Computed values

According to DFT (PBE), CoLa2NiSe6 [#148] (shear strain of +4.5% between the [1-100] and [0001] directions) has a density of electronic states g(E) within roughly 0.2 eV on either side of the Fermi level of 0.599 states/eV per atom, a spin polarization near the Fermi level of -13.13 %, a largest local spin magnetic moment μ_spin of 0.361 Bohr magnetons, an E(ε) − E(0) of 2.156 meV/atom and a shear stress τ of 0.716 GPa.
At the rVV10 level, CaPd5 [#191] shows a density of electronic states g(E) within roughly 0.2 eV on either side of the Fermi level of 0.941 states/eV per atom.
According to DFT (PBEsol), La3Zr3In2C2 [P-4m2] has a density of electronic states g(E) within roughly 0.2 eV on either side of the Fermi level of 0.534 states/eV per atom.
At the r2SCAN meta-GGA level, Hf2InN5Sc2 [#166] (under 12 GPa) shows a density of electronic states g(E) within roughly 0.2 eV on either side of the Fermi level of 0.035 states/eV per atom.